CaHoGaO4(1 2 1) (space group Pnma) / r2SCAN meta-GGA (remark: 4f levels left out) / ionization energy: 5.89 eV
magnesium sesquicarbide(0 1 1) (space group Pnnm) / r2SCAN meta-GGA / ionization energy: 3.66 eV
PbTb2Te4 (space group P2/m), (001) surface / r2SCAN+rVV10 (remark: 4f levels left out) / ionization energy: 4.55 eV
In2SbP(1 1 0) (space group I-42d) / r2SCAN+rVV10 / ionization energy: 5.08 eV